* Rb3BAs2 (C2/c), (11-1) surface, ending in Rb over As: r2SCAN+rVV10 isotropic part of the surface stress tensor (positive for tension) 0.2 N/m